First-principles data

vdW-DF2 run on TaMoSi (space group Pnma), (100) surface, 10.2 Å film finished: calculated energy gap = 0.00 eV
LDA run on NiSe6F2 (space group #12) finished: E_form = -0.48 eV/atom
r²SCAN+rVV10 run on BiSb2Te3 (space group #164), point defect N_Te (next to 3 Sb), 1 out of 18 (remark: doubtful) finished: energy of substitution = 2.31 eV
LDA run on KIrS2 (space group #166), (11-20)-oriented surface, 3.7 Å thick finished: work function = 2.72 eV
HSE06 run on Pd3S (space group #63), point defect P_S, 1 out of 8 finished: density of states within about 0.4 eV of the Fermi energy = 0.308 states/eV per atom
optB88-vdW run on MnS2O6F2 (space group P-3), neutral Mn-on-S antisite, 33-atom cell, from the pure elements (remark: doubtful: it includes the strain energy of another functional's geometry) finished: defect formation energy = -0.10 eV
WC run on CaZn2Sn2 (space group #139), (100)-oriented surface, 4.5 Å thick (remark: doubtful: it includes the strain energy of another functional's geometry) finished: specific surface energy = 0.72 J/m²
r²SCAN run on MgSc2N (space group P63/mmc), (10-10) surface, 5.5 Å film finished: specific surface energy = 1.36 J/m²
optB88-vdW run on Ga3Al3P4As2 (space group #8), neutral point defect V_Al (next to 4 P), 36-atom simulation cell, with respect to the elemental phases (remark: doubtful: it includes the strain energy of another functional's geometry) finished: defect formation energy = 4.78 eV
r²SCAN run on ordered SnSi1.5Ge1.5C (space group #5), point defect Al_Sn, 1 out of 6 finished: energy of substitution = -0.46 eV
HSE06+D3(BJ) run on α-TcCl3, point defect Ru_Tc, 1 out of 6 finished: M_tot per cell = 1 Bohr magnetons
PBEsol run on Cs2NiCl5 (space group #107) finished: harmonic mean of the directional hole effective masses = 1.882 m_e, Hill shear modulus = 5.92 GPa, isotropic Young's modulus in the Voigt–Reuss–Hill (VRH) scheme = 15.17 GPa, elastic stiffness constant C11 = 17.50 GPa, elastic stiffness constant C12 = 6.85 GPa, elastic stiffness constant C13 = 9.22 GPa
r²SCAN run on Zr2MoGe6 (space group #21), (001)-oriented surface, 13.7 Å thick finished: specific surface energy = 1.48 J/m²
r²SCAN+rVV10 run on Rb2ZrCl2I4 (space group #12), (001)-oriented surface, 19.2 Å thick finished: specific surface energy = 0.15 J/m²
CHGNet 0.3.0 (machine-learned potential) run on CrTi2Te4 (space group C2/m) finished: cell volume per atom = 23.9 A^3/atom
MS0 run on MgPb3S3Se (space group #160), neutral point defect V_Se, 32-atom simulation cell, with respect to the elemental phases (remark: doubtful: it includes the strain energy of another functional's geometry) finished: defect formation energy = 2.10 eV
CHGNet 0.3.0 (machine-learned potential) run on dhcp Al, neutral point defect V_Al (site 2 of 2), 36-atom simulation cell, with respect to the elemental phases finished: defect formation energy = 0.18 eV
HSEsol+SOC run on NbRu5Al4 (space group #123), (110)-oriented surface, 8.6 Å thick finished: density of states within about 0.2 eV of the Fermi energy = 0.458 states/eV per atom
rev-vdW-DF2 run on CoPt4Ni4 (space group #139) finished: density of states within about 0.4 eV of the Fermi energy = 1.453 states/eV per atom, DOS spin polarization near E_F = -49.10 %, largest atomic spin magnetic moment = 1.795 Bohr magnetons
r²SCAN+SOC run on Y2SnC (space group #166), neutral point defect V_C, periodic cell with 28 atoms finished: density of states within about 0.4 eV of the Fermi energy = 0.363 states/eV per atom
r²SCAN+rVV10 run on α-PbCl2-type MnF2, (001)-oriented surface, 3.4 Å thick (remark: not the ground state) finished: ionisation energy = 5.99 eV
mBEEF run on Ca2Cu2Ga (space group #71) (remark: doubtful: it includes the strain energy of another functional's geometry) finished: E_form = -0.31 eV/atom
PBEsol run on Co4Pt3Pd2Ni (space group #123), (110)-oriented surface, 5.6 Å thick finished: work function = 5.15 eV
HSE06 run on HgZn3SSe3 (space group Cm), (010) surface, 4.0 Å film finished: average nearest-neighbor distance = 2.357 angstrom, film thickness measured between the outermost atomic centers = 2.706 angstrom, minimum nearest-neighbour distance = 2.255 angstrom